First-principles data

| Crystal | Space group | Functional | Result |
|---|---|---|---|
| Ba4LaPt3O12 | C2/m | DFT-r2SCAN | average Bader charge of Ba 1.62 e; average Bader charge of La 2.08 e; average Bader charge of Pt 1.58 e; average Bader charge of O -1.11 e |
| Ni8RuPt2 | P-1 | DFT-r2SCAN | Ni 3d orbital occupancy per atom 8.8; centre of gravity of the occupied Ni 3d states with respect to the Fermi energy -2.21 eV; Ru 4d orbital occupancy per atom 7.4; centre of gravity of the occupied Ru 4d states with respect to the Fermi energy -2.96 eV; Pt 5d orbital occupancy per atom 9.0; centre of gravity of the occupied Pt 5d states with respect to the Fermi energy -4.13 eV |
| NbW₂Ir₃ | No. 123 | DFT-r2SCAN | real part of the dielectric function at 633 nm 9.4; Im(ε) at 633 nm 29 |
| Eu₃WO₆(BO₃) | No. 173 | DFT-r2SCAN | dNN(B–O) 1.38 Å; dNN(W–O) 1.90 Å; dNN(Eu–O) 2.31 Å |